First-principles data

| compound | case | method | remark | result |
|---|---|---|---|---|
| Be_Al or Be_In at the In0.5Al0.5As/InP(001) interface | 1.43×10¹⁴ cm⁻² | r²SCAN | - | E(In site, bulk InP) − E(main interface site) 0.12 eV; energy at the In site in the seventh atomic layer of InP relative to the main interface site 0.11 eV; energy difference (In site in the 3rd atomic plane of InP minus main interface site) 0.06 eV; energy with respect to the main interfacial site when replacing indium in the first atomic layer of InP 0.02 eV; energy change on moving the impurity from the main interface site to the Al site in the second atomic layer of In0.5Al0.5As 0.00 eV; E(In site, bulk In0.5Al0.5As) − E(main interface site) 0.12 eV |
| Al substituting for Si at the PtSi(110)/Si(111) interface | 1.3×10¹⁴ cm⁻² | r²SCAN | an idealized interface; this method failed its lab check | E(Si site, bulk PtSi) − E(main interface site) -0.07 eV |
| Sb_(Ge,Si) at the CoSi2(001)/Si0.5Ge0.5(001) interface | 1.62×10¹⁴ cm⁻² | r²SCAN | a nearly equal site gives another shift; the contact is strongly strained; an idealized interface; this method failed its lab check | E(Si site, bulk Si0.5Ge0.5) − E(main interface site) 0.60 eV; E(Ge site, bulk Si0.5Ge0.5) − E(main interface site) 0.56 eV; energy at the Si site in the seventh atomic layer of Si0.5Ge0.5 relative to the main interface site 0.51 eV; energy difference (Si site in the 3rd atomic plane of Si0.5Ge0.5 minus main interface site) 0.23 eV; energy change on moving the impurity from the main interface site to the Ge site in the second atomic layer of Si0.5Ge0.5 0.21 eV; energy with respect to the main interfacial site when replacing silicon in the first atomic layer of Si0.5Ge0.5 0.03 eV |
| hydrogen in an interstitial site at the Si0.5Ge0.5(001)/C49-TiSi2(010) interface | 1.62×10¹⁴ cm⁻² | r²SCAN | an idealized interface; this method failed its lab check | ΔE (main interface site → interstitial site in bulk Si0.5Ge0.5) 1.75 eV; ΔE (main interface site → interfacial interstitial site) 0.00 eV; relative energy of the interstitial in the interior of C49-TiSi2, with the main interface site as zero 1.05 eV |
| Se substituting for Si at the NiSi(010)/Si(001) interface | 1.69×10¹⁴ cm⁻² | r²SCAN | a lone dopant may differ; an idealized interface; this method failed its lab check | energy difference ΔE for Si-site substitution in bulk-like Si, measured from the main interface site 1.39 eV; substitutional impurity energy in the seventh atomic plane of silicon, referenced to the principal interface site 1.31 eV; E(Si site, 3rd atomic layer of Si) − E(main interface site) 0.65 eV; energy for Si-site substitution in the second atomic layer of Si with respect to the main interfacial site 0.00 eV; E(Si site, 1st atomic layer of Si) − E(main interface site) 0.20 eV; energy with respect to the main interfacial site when replacing silicon in the first atomic layer of NiSi 0.21 eV |
| N substituting for Si at the MoSi2(110)/Si(001) interface | 1.12×10¹⁴ cm⁻² | r²SCAN | another sort of site lies lower; an idealized interface; this method failed its lab check | relative energy of an interstitial in bulk silicon (main interface site as zero) 1.79 eV; energy difference ΔE for Si-site substitution in bulk-like Si, measured from the main interface site 1.87 eV; substitutional impurity energy in the seventh atomic plane of silicon, referenced to the principal interface site 1.78 eV; E(Si site, 3rd atomic layer of Si) − E(main interface site) 0.40 eV; energy for Si-site substitution in the second atomic layer of Si with respect to the main interfacial site 0.28 eV; ΔE (main interface site → interfacial interstitial site) -0.43 eV |
| Zn_Al or Zn_In at the In0.5Al0.5As/InP(001) interface | 1.43×10¹⁴ cm⁻² | r²SCAN | - | E(Al site, bulk In0.5Al0.5As) − E(main interface site) 0.01 eV |
| GaAs/Ge(110) heterojunction with Zn replacing an interfacial Ge atom | 1.46×10¹⁴ cm⁻² | r²SCAN | - | energy difference ΔE for Ge-site substitution in bulk-like Ge, measured from the main interface site 0.16 eV; energy to move the impurity from the main interface site to a lattice site in the fourth germanium atomic layer 0.16 eV; energy for Ge-site substitution in the second atomic layer of Ge with respect to the main interfacial site 0.15 eV; E(Ge site, 1st atomic layer of Ge) − E(main interface site) 0.00 eV |
| hydrogen in an interstitial site at the interface of a CoSi2(111) film on Si(111) with type-A orientation | 1.95×10¹⁴ cm⁻² | r²SCAN | the contact is strongly strained; an idealized interface; this method failed its lab check | relative energy of an interstitial in bulk silicon (main interface site as zero) 0.83 eV; ΔE (main interface site → interfacial interstitial site) 0.00 eV; ΔE (main interface site → interstitial site in bulk CoSi2) -0.01 eV |
| GaAs/Ge(110) heterojunction with Mg replacing an interfacial Ge atom | 1.46×10¹⁴ cm⁻² | HSE06 | - | energy difference ΔE for Ge-site substitution in bulk-like Ge, measured from the main interface site 0.42 eV; E(Ge site, 1st atomic layer of Ge) − E(main interface site) 0.00 eV |
| Se in place of N at the interface of In0.25Ga0.75N on GaN(0001) | 2.85×10¹⁴ per cm² | HSE06 | - | E(N site, bulk GaN) − E(main interface site) 0.49 eV; energy with respect to the main interfacial site when replacing nitrogen in the first atomic layer of In0.25Ga0.75N 0.00 eV; E(N site, bulk In0.25Ga0.75N) − E(main interface site) 0.13 eV |
| Pt substituting for Ni at the NiGe(010)/Ge(001) interface | 1.55×10¹⁴ cm⁻² | r²SCAN | an idealized interface; this method failed its lab check | energy difference ΔE for Ge-site substitution in bulk-like Ge, measured from the main interface site 1.52 eV; energy change on moving the impurity from the main interface site to the Ni site in the second atomic layer of NiGe 0.00 eV; energy difference (Ni site in the 3rd atomic plane of NiGe minus main interface site) 0.32 eV; E(Ni site, bulk NiGe) − E(main interface site) 0.31 eV |